[r2SCAN] Sn substituting for Ni at the (011) twin boundary in MnP-type NiSi, 1.51 solute atoms per nm² (remark: not checked against measurements): most-stable-site segregation energy, bulk NiSi same-site reference, negative when bound = -0.93 eV